[r2SCAN+SOC] Zr2Ti5N7 in I4/mmm, W_Ti (site 3 of 3), W doping level: 20%: near-Fermi-level density of states (DOS, window half-width ≈ 0.4 eV) = 0.443 states/eV per atom